Computed values

Crystal, Symmetry, Method, Interband ε2 (0.5 eV), Interband ε2 (0.75 eV), Interband ε2 (1 eV), Interband ε2 (1.25 eV), Interband ε2 (1.5 eV), Interband ε2 (2 eV)
hexagonal AlZnSr, No. 187, DFT (r2SCAN), 14, 41, 32, 18, 20, 6.3